Simulation summary

Q: What does SCAN give for AuSbS$_{2}$ [C2/m, no. 12] (at 1 GPa) (remark: doubtful)?
A: The average electron speed at the Fermi level is 9.104 10⁵ m/s.